DFT results

HSE gives a (11-20) slab of Al2NP [R3m, no. 160] (3.4 Å film) an ionization potential of 6.45 eV.

PBE+D3(BJ) gives a sheet of HfSSe [P3m1, no. 156] (1 layer) an ionization potential of 5.70 eV.

DFT-LDA predicts that a (11-20) slab of AlAsInSb [P3m1, no. 156] (10.8 Å film) has an ionization potential of 5.05 eV.

GGA-PBE gives the (001) surface of monoclinic ZrO2 [P21/c] (7.8 Å film) an ionization potential of 6.95 eV.

r2SCAN+rVV10 gives a sheet of Hf2SSe2Te [Pm, no. 6] (1 layer) an ionization potential of 5.25 eV.

GGA-PBE predicts that the (10-10) surface of wurtzite InSb [P63mc] (15.9 Å film) has an ionization potential of 4.35 eV. Experiment gives InSb (F-43m) an ionisation energy of 4.77 eV (photothreshold).

GGA-PBE predicts that a (100) slab of In4S5Se [C2, no. 5] (4.9 Å film) has an ionization potential of 6.15 eV.

GGA-PBEsol predicts that a (100) slab of CN4Si2 [Aea2, no. 41] (5.5 Å film) has an ionization potential of 6.48 eV.